compound  symmetry  case  theory  remark  result
Ta2N  P-31m  substitutional cadmium on the nitrogen site (Cd(N)), most favorable crystallographically distinct site  optB86b-vdW on r2SCAN geometries  not checked against measurements  solution energy of Cd relative to bulk Cd and N2 10.28 eV
amorphous HfO2 with 6.7 OH per nm², then modified (OH replaced by Cl: 6.7 per nm²)  -  recoil ejection of HfCl from the surface, kick along the outward normal to the group HfCl as a whole, which has 2 Hf-O and 3 Hf-Cl bonds to the surface and whose Hf lies 2.37 Å below the highest atom, 1.19 nm² cell at 0 K, one trajectory after a recoil of 15.26 eV, the departing fragment being the kicked atoms with any ligands that hung on them, less any that have broken away  r2SCAN molecular dynamics  a learned potential made the glass  out-of-plane kinetic energy of the departing fragment at 15.14 fs 13.49 eV; out-of-plane kinetic energy of the departing fragment at 31.43 fs 10.13 eV; out-of-plane kinetic energy of the departing fragment at 48.28 fs 6.83 eV; out-of-plane kinetic energy of the departing fragment at 68.64 fs 5.31 eV; out-of-plane kinetic energy of the departing fragment at 95.64 fs 2.86 eV; out-of-plane kinetic energy of the departing fragment at 126.54 fs 2.65 eV
in-plane As diffusion at the Rh(111)/TiN(111) coincidence interface (Ti-terminated TiN)  -  coincidence-site match of 16:13 surface cells, θ = 13.9°, TiN strain -0.4%, -0.4%  PBEsol  the same calculation in r2SCAN missed its lab check; an idealized interface  activation energy for diffusion along [-101] (including any defect formation energy) 3.09 eV; activation energy for diffusion along [1-21] (including any defect formation energy) 3.09 eV; minimum activation energy over directions, referenced to bulk diffusion -0.04 eV; difference between grain-boundary and bulk activation energies plus segregation energy (lowest-barrier direction) -0.24 eV
m-ZrO2  -  niobium–yttrium complex (Nb(Zr)–Y(Zr)), charge +1, spin 1/2, about C1 symmetry, nucleus: Zr with 7 O at 2.07 to 2.19 Å, 2.19 Å from the atom with the most spin  PBEsol on HSE06 geometries  the isotropic part lacks core polarization  anisotropic component (A∥ − A_iso)/2 of the ⁹¹Zr hyperfine tensor 0.25 MHz
Rh(hfac)(CO)2 adsorbed on Rh(111) precovered with 4.5 C2H5 per nm²  -  1.57 nm² cell, hfac: hexafluoroacetylacetonate  rev-vdW-DF2  this method missed its lab check on clean surfaces  E_ads (negative if bound) -2.30 eV; change in adsorption energy relative to the clean surface (positive = weaker binding) 1.08 eV
SiO2(101) (α-cristobalite, single SiOH: 4.9 nm⁻²)  -  Zn atom (in CH3O3Zn; bonded to 2 O, and to 2 O of the surface) of the adsorbed product of the step O-ZnMe* + O3 → O-Zn(OOOMe)* (earlier: ZnMe2 binds at O-H and loses Me as CH4), at a coverage of 0.61/nm²  PBEsol ΔSCF on r2SCAN+rVV10 geometries  its lab check passed, but had no case like this; its calibration, in a metal, may not carry over; the product may have lower forms  Zn 2p3/2 core-level binding energy (CLBE, from the surface's pre-adsorption vacuum level, aligned to one measured peak) 1028.10 eV
gaseous GaMe2(Me-amd)  -  name: (N,N'-dimethylacetamidinato)dimethylgallium  G0W0@ωB97X-D3(BJ)//ωB97X-D3(BJ)  not checked against measurements  vertical ionization energy from occupied level 20 (counted from the HOMO, degenerate levels as one) 24.4 eV; vertical ionization energy from occupied level 21 (counted from the HOMO, degenerate levels as one) 24.6 eV; vertical ionization energy from occupied level 22 (counted from the HOMO, degenerate levels as one) 24.6 eV; vertical ionization energy from occupied level 23 (counted from the HOMO, degenerate levels as one) 26.6 eV; vertical ionization energy from occupied level 24 (counted from the HOMO, degenerate levels as one) 29.3 eV
GaN  -  manganese–hydrogen complex (Mn(Ga)–H(i)), charge 0, spin 5/2, about C3v symmetry, nucleus: Ga with 4 N at 1.94 to 1.99 Å, 4.46 Å from the atom with the most spin  DD-PBE0 on HSE06 geometries  the isotropic part lacks core polarization  gallium-69 contact hyperfine constant 17.8 MHz; dipolar hyperfine coupling T(⁶⁹Ga) (A∥ = A_iso + 2T) 1.30 MHz
the aqueous cleavage of the Si-O bond of SiF3-OAl(OH)3⁻ (a cluster model of a silicate of Al) by OH⁻  -  3 further explicit waters, etchant at 1 mol/L, associative path  LC-ωPBE-D3(BJ)/SMD//B3LYP-D4  this method missed its lab check; the change with temperature is unreliable; continuum solvation is poor at so high a charge; the metal has fewer neighbors than in many solids, so may react far more easily than its film; the metal may hold too few waters; forms with a further bridge, which can be much lower, were left out  log10 of the pseudo-first-order Eyring rate constant per bond in s⁻¹ at 80 °C and 1 mol/L etchant 2.3
zincblende SiGe  -  substitutional silver on the silicon site (Ag(Si)), an ordered alloy, charge 0, spin 1/2, about Cs symmetry, nucleus: Ag with 4 Ge at 2.47 to 2.54 Å, part of the defect, 2.53 Å from the atom with the most spin  HSE06  not the lowest state that a search found; not HSE06's ground state; may be spin-contaminated; sensitive to the k-mesh  N↑ − N↓ in the atom's Voronoi cell 0.139 electrons; N_s↑ − N_s↓ in the atom's PAW sphere -0.002 electrons; p-orbital spin population in the atom's PAW sphere 0.022 electrons; d-orbital spin population in the atom's PAW sphere 0.030 electrons
decomposition of adsorbed SiFCH3 to adsorbed CH3 and adsorbed SiF on Co/Si-terminated CoSi2(110)  -  -  harmonic transition-state theory on rev-vdW-DF2  this method missed its lab check on barriers  log10 of the forward rate constant in s⁻¹ at 200 °C 2.6; log10 of the forward rate constant in s⁻¹ at 300 °C 4.3; log10 of the forward rate constant in s⁻¹ at 400 °C 5.4; 300 °C reverse rate constant per site at unit coverages, log10(k/s⁻¹) 3.4
amorphous TiO2 with one added Mo atom  -  energetically preferred site of each cell, arithmetic mean over cells  HSE06 on r2SCAN geometries  not checked against measurements; a learned potential made the glass; charge or spin leaves the guest in some cells  transition level (+3/+5) above E_v 3.01 eV
gaseous Zr(GeH3)Cl3  -  name: trichloro(germyl)zirconium  ωB97M-V//ωB97X-D3(BJ)  -  E(cation//rearranged cation) − E(cation//neutral) -0.72 eV
a single Zn adatom at an A step (with a square microfacet) of Pd(111)  -  -  transition-state theory on RPBE with PBEsol's prefactor  the same calculation in r2SCAN+rVV10 missed its lab check on barriers; the slab's magnetism may be an artefact  hop frequency per pathway on the terrace at 25 °C 3.4e+10 s⁻¹; hop frequency per pathway on the terrace at 100 °C 7.8e+10 s⁻¹
3-layer stack of α-In2Se3-type In2S3 (fourfold side up) in AcBbA BaCcB CbAaC stacking  -  atomic planes listed from the bottom, A/B/C for anions and a/b/c for cations  optB86b-vdW  not checked against measurements  cell parameter a (kept at the isolated-layer value) 3.882 Å
Ti(C6H6)2* on Si/Ti-terminated Ti5Si3(0001)  -  -  rev-vdW-DF2  -  shortest Ti–Si bond length between adsorbate and surface 2.78 Å; shortest H–Ti bond length between adsorbate and surface 2.00 Å; shortest C–Ti bond length between adsorbate and surface 2.18 Å; r_max(Ti–C), adsorbate-internal bonds 2.46 Å; longest carbon-carbon bond length in the adsorbate 1.52 Å; C-H bond length of the adsorbed species 1.15 Å
gaseous ScCl2(NCO)  -  name: dichloro(isocyanato)scandium  binary-encounter-Bethe (BEB) theory on G0W0 levels//ωB97X-D3(BJ)  not checked against measurements  electron-impact ionisation rate coefficient for Maxwellian electrons at kT = 2 eV 2.3e-16 m³/s; electron-impact ionisation rate coefficient for Maxwellian electrons at kT = 3 eV 2.4e-15 m³/s; electron-impact ionisation rate coefficient for Maxwellian electrons at kT = 5 eV 1.8e-14 m³/s; electron-impact ionisation rate coefficient for Maxwellian electrons at kT = 10 eV 9.8e-14 m³/s
2×1-reconstructed Si(100) surface with each dimer atom capped by a single hydrogen atom  -  reaction Si-H* + Al(acac)3 → Si-Al(acac)2* + Hacac (ligand exchange on a hydrogen-ended surface), 1.18 nm² supercell  r2SCAN+rVV10  not checked against measurements; crowded by its periodic images  reaction barrier with respect to the adsorbed initial state 2.44 eV; TS energy relative to isolated reactants 1.76 eV; ΔE‡_rev (adsorbed products → TS) 0.21 eV
reaction of HF with Si(OH)F2–OSiH3 (model compound for SiO2) that cleaves the Si–O linkage in aqueous solution  -  2 additional explicit water molecules, 1 M etchant, associative mechanism  ωB97M-V/SMD//B3LYP-D4  this method missed its lab check  Δ‡G at 25 °C (greatest increase from the reactants or any preceding local minimum) 35.4 kJ mol⁻¹; log10 of the pseudo-first-order Eyring rate constant per bond in s⁻¹ at 25 °C and 1 mol/L etchant 6.6; log k_2 (Eyring, per bond, k_2 in M⁻¹ s⁻¹, 25 °C, infinite dilution) 6.6
hexagonal La2O3  -  substitutional antimony on the lanthanum site (Sb(La)), total magnetic moment 1 μB for q = +1 and 0 μB for q = 0  r²SCAN  one charge is never the lowest (negative U)  mass-weighted atomic displacement between the relaxed +1 and 0 charge states 2.44 amu^½ Å; largest atomic displacement between the +1 and 0 charge states 0.13 Å
SiBrCl2* → SiCl2* + Br* on the Sc/Si-terminated ScSi(010) surface (lattice constants c < a < b)  -  -  harmonic transition-state theory on RPBE//rev-vdW-DF2  -  log10 of the forward rate constant in s⁻¹ at 200 °C 11.8; log10 of the forward rate constant in s⁻¹ at 300 °C 11.9; log10 of the forward rate constant in s⁻¹ at 400 °C 12.0; 300 °C reverse rate constant per site at unit coverages, log10(k/s⁻¹) 1.6
bixbyite In2O3(111) ALD starting surface with 3.4 bridging hydroxyls (OH) per nm²  -  reaction O-InMe2* + O3 → O-InMe(CH2-OOOH)* (oxidant's insertion; following O-H* + InMe3 → O-InMe2* + CH4; the grafted In is bonded to one O and one OH of the surface), 1.78 nm² surface cell  transition-state theory on ωB97M-V//r2SCAN+rVV10  not checked against measurements; a higher saddle may lie on the way; a lower path may exist; one determinant describes ozone poorly  log10 of the rate coefficient in s⁻¹ for crossing the barrier out of the adsorbed state at 300 °C 3.7; log10 of the rate coefficient in s⁻¹ for crossing the barrier out of the adsorbed state at 400 °C 5.2
the reaction SiH4* → SiH3* + H* on Co/Si-terminated CoSi(100) precovered with 13.7 Si per nm²  -  1.17 nm² cell  harmonic transition-state theory on rev-vdW-DF2  this method missed its lab check on clean surfaces' barriers  log10 of the forward rate constant in s⁻¹ at 200 °C 4.7; log10 of the forward rate constant in s⁻¹ at 300 °C 5.8; log10 of the forward rate constant in s⁻¹ at 400 °C 6.6; 300 °C reverse rate constant per site at unit coverages, log10(k/s⁻¹) -1.8; reactive sticking coefficient at 300 °C (log10) -5.9
cluster of 6 Pd atoms on the bare RuAl(110) surface  -  unreacted with the surface  RPBE  the same calculation in r2SCAN+rVV10 missed its lab check  E(heaped or upright) − E(flat-lying) 1.18 eV
bare Ru(0001)  -  C atom (bonded to 3 H and Si) of intact adsorbed SiMeCl3, coverage 0.99 per nm²  PBEsol ΔSCF on r2SCAN+rVV10 geometries  not checked against measurements; at best metastable, as a reacted form is lower  core-level C 1s binding-energy shift (relative to C bonded to 3 H and Si in gaseous SiMeCl3, after adding the adsorbate-free surface's work function) -1.11 eV
gas-phase oxidative addition WCp2 + HBr → WHCp2Br  -  -  transition-state theory with Eckart tunneling on ωB97M-V//ωB97X-D3(BJ)  this method missed its lab check on rates; needs a change of spin, so may be far slower; may be far slower at low pressure; a path in another spin may be far faster; strong spin-orbit coupling is left out  log10 of the singlet-channel reaction efficiency k/k_coll at 100 °C in the high-pressure limit -8.2; log10 of the singlet-channel reaction efficiency k/k_coll at 200 °C in the high-pressure limit -7.4; log10 of the singlet-channel reaction efficiency k/k_coll at 300 °C in the high-pressure limit -6.8; log10 of the singlet-channel reaction efficiency k/k_coll at 400 °C in the high-pressure limit -6.4
adsorbed NH3 on Al-terminated NiAl(100)  -  -  optB88-vdW//rev-vdW-DF2  the same calculation in rev-vdW-DF2 missed its lab check on binding energies  ΔG of adsorption at 200 °C and a pressure of 10 Pa, harmonic adsorbate model -0.18 eV; ΔG of adsorption at 300 °C and a pressure of 10 Pa, harmonic adsorbate model 0.04 eV; ΔG of adsorption at 400 °C and a pressure of 10 Pa, harmonic adsorbate model 0.26 eV
NbAl3  I4/mmm  substitutional sodium on the niobium site (Na(Nb)), Δμ_i ≤ 0 and vacancy E_f ≥ 0 as the only bounds on the rich limits, no limits from other compounds  optB86b-vdW on r2SCAN geometries  not checked against measurements  solution energy of Na under Nb-rich conditions, relative to bulk Na 2.99 eV; solution energy of Na under Al-rich conditions, relative to bulk Na 1.31 eV
anatase (TiO2)  -  substitutional yttrium on the titanium site (Y(Ti))  DD-RSH-CAM  -  minimum Y–O interatomic distance in charge state +2 2.08 Å; off-centre displacement of the Y atom at charge +2 0.10 Å; minimum Y–O interatomic distance in charge state +1 2.13 Å; off-centre displacement of the Y atom at charge +1 0.14 Å
As in place of Si at the coincident-lattice interface between the Si-terminated (111) face of NiSi2 and the N-terminated (111) face of TiN  -  A = 0.88 nm² per solute, coincidence lattice of 7:12 surface meshes, azimuthal rotation 10.9°, TiN strained by -2.8% and -2.8%  PBEsol  not checked against measurements; an idealized interface, with no sites tried inside the TiN  impurity segregation energy at the most favourable site with respect to a substitutional lattice site in bulk NiSi2 (negative = exothermic) -0.43 eV
Si–Si bond scission in SiF3-SiH3 (Si cluster model) by aqueous F⁻ in the presence of NH4⁺  -  1 M pre-complexed etchant, +3 explicit H2O, associative route  PBE0-D3(BJ)/SMD//B3LYP-D4  this method missed its lab check  relative Gibbs energy of the pre-reactive complex (25 °C, separated reactants as zero) 35.9 kJ mol⁻¹; ΔG of the first intermediate (adduct) vs. separated reactants at 25 °C -22.5 kJ mol⁻¹; Gibbs energy at 25 °C of the second transition state, where the silicon–oxygen bond forms, referenced to infinitely separated reactants 9.5 kJ mol⁻¹; ΔG(separated reactants → adduct Int2) at 25 °C 4.5 kJ mol⁻¹; Gibbs free energy of TS3 relative to separated reactants (Si–Si cleavage, 25 °C) 62.6 kJ mol⁻¹; G(Int3) − G(separated reactants) at 25 °C (Int3: bond cleaved, new group on the centre) 41.7 kJ mol⁻¹
Ga on Al's site near the interface of Al2O3 on Al0.25Ga0.75N(0001)  -  2.8 Å into the amorphous Al2O3 from interface 1, the Ga face, (0001), of Al0.25Ga0.75N against Al2O3, at a site bonded to 6 O, Fermi level at the VBM of Al0.25Ga0.75N, against α-Ga and fcc Al  HSE06  one site in one model; a hybrid's energy for a metal is a doubtful reference; not checked against measurements  formation energy (q = 0) 3.24 eV